Simulation summary

baddeleyite-type hafnia, C at the O position complexed with Zr at the Hf position, charge -1, spin 1/2, on the O site with 4 Hf at a mean 2.20 Å, about C1 symmetry, nucleus: O with 3 Hf at 2.12 to 2.28 Å and 1 Zr at 2.29 Å, 2.69 Å from the atom with the most spin; r2SCAN on HSE06 geometries (remark: this charge is never the stable one); e²qQ/h for ¹⁷O -0.85 MHz; local spin population from Voronoi analysis 0.035 electrons